{"compound": "Ge (germanium)", "system": "Na(Ge)", "method": "DD-RSH-CAM", "remark": "this charge state isn't settled", "r_min(Na–Ge), charge state q = -1 [Å]": 2.70, "Na dopant offset from the lattice site at q = -1 [Å]": 1.34, "r_min(Na–Ge), charge state q = -2 [Å]": 2.72, "Na dopant offset from the lattice site at q = -2 [Å]": 1.27, "r_min(Na–Ge), charge state q = -3 [Å]": 2.71, "Na dopant offset from the lattice site at q = -3 [Å]": 1.29}